PBEsol ΔSCF on r2SCAN+rVV10 geometries run on α-cristobalite SiO2(101) with 4.9 single silanols per nm², In atom (in C2H8HfInO3; bonded to 2 C and 2 O) of the adsorbed product of the step Hf-O-H* + InMe3 → Hf-O-InMe2* + CH4 (earlier: HfCl4 binds at O-H and loses Cl as HCl, then H2O replaces the grafted group's Cl with OH, releasing HCl (three times)), coverage 0.61 per nm² (remark: not checked against measurements; the product may have lower forms) finished: core-level In 3d5/2 binding-energy shift (relative to In bonded to 3 C in gaseous InMe3) = 0.01 eV
LAK on r2SCAN geometries run on amorphous In-Ga-Zn oxide (In:Ga:Zn = 1:2:1), In atom (bonded to 5 O; 3.47 Å from the defect) at interstitial H (charge -1; as a hydroxyl; nearest metals In at 2.6 Å, Ga at 2.6 Å, In at 2.6 Å, Ga at 2.9 Å and Ga at 3.3 Å) (remark: such values missed their lab check, which had only other elements; a learned potential made the glass; metals trap two of the electrons, and in HSE06 such forms are almost never as stable as charge +1; includes a lasting rearrangement of the glass; the sign means little, as η is near 1) finished: quadrupole coupling C_Q of ¹¹⁵In = -207 MHz
harmonic transition-state theory on optB88-vdW//rev-vdW-DF2 run on reaction of adsorbed Zn(C2H5)2F with adsorbed MoOF3 to form adsorbed MoO(C2H5)F3 and Zn(C2H5)F on Mo(110) (remark: the same calculation in rev-vdW-DF2 missed its lab check on barriers; the barrier may be far too high, as the path may not begin at the reactant's lowest pose; only an estimate, as no saddle converged) finished: log10 of the backward rate constant in s⁻¹ (300 °C, per site at unit coverages) = 3.4
r2SCAN + a Boltzmann size-effect model run on Al3Ir (space group P63/mmc), (10-11)-oriented single crystal, current in the (10-11) plane at 90° to [-12-10], completely diffuse boundary scattering at the surfaces (remark: not checked against measurements; its bulk resistivity comes from a calculation that missed its lab check; the lattice has imaginary phonons at 295 K in one or more functionals) finished: thin-film resistivity at 295 K (5 nm thick) = 66.6 μΩ cm, thin-film resistivity at 295 K (10 nm thick) = 50.5 μΩ cm, thin-film resistivity at 295 K (20 nm thick) = 40.9 μΩ cm
CCSD(T)//ωB97X-D3(BJ) run on dissociative electron capture by gaseous TiCl2Br to give TiCl2 + Br⁻ (remark: not checked against measurements) finished: thermochemical threshold energy at 0 K = 0.62 eV
PBE0-D3(BJ)/SMD//B3LYP-D4 run on SiF3–CH3 + F⁻(aq) (Si–C cleavage, low-k OSG cluster model), no further explicit waters, etchant at 1 mol/L, associative path (remark: this method missed its lab check; rough, as its top isn't a saddle; B3LYP-D4 and ωB97M-V disagree, so the saddle may be misplaced; with so few waters the separated reactants lie too high, so the etchant seems too reactive) finished: Gibbs energy barrier at 25 °C (largest rise from the reactants or any minimum reached first) = 249.4 kJ/mol, log10 of the Eyring rate per bond in s⁻¹ (25 °C, 1 mol/L of etchant) = -30.9
DD-RSH-CAM run on α-Al2O3, Pd substituting for Al (Pd_Al) finished: distance from the Pd atom to its nearest neighbour, O (charge +1) = 1.95 Å, displacement of the Pd atom from the lattice site (charge +1) = 0.09 Å, distance from the Pd atom to its nearest neighbour, O (charge 0) = 1.96 Å, displacement of the Pd atom from the lattice site (charge 0) = 0.03 Å, distance from the Pd atom to its nearest neighbour, O (charge -1) = 2.07 Å, displacement of the Pd atom from the lattice site (charge -1) = 0.06 Å
HSE06 on r2SCAN geometries run on low-density a-InGaZnO4 model with ρ = 4.75 g·cm⁻³, In atom (bonded to 5 O; 3.81 Å from the defect) at an O vacancy holding one H (charge -1; as H on metal; the missing O was bonded to 3 In; nearest metals In at 1.6 Å, In at 1.9 Å, In at 2.1 Å, Zn at 3.0 Å and Zn at 3.3 Å) (remark: such values missed their lab check, which had only other elements; a learned potential made the glass; it may ionize in a larger cell; metals trap two of the electrons, and in HSE06 such forms are almost never as stable as charge +1) finished: quadrupole coupling C_Q of ¹¹⁵In = 491 MHz